compound & space group & case & method & result \\
\hline
SeMoO6 & P4/mmm & at 2.5 GPa & PBE+U & calculated band gap 0.00 eV \\
AlB₇P₈ & P-6m2 & - & PBE+D3(BJ) & lattice constant a 6.591 Å; lattice constant c 6.835 Å; density 2.264 g/cm³; mean distance to the nearest neighbour 1.882 Å \\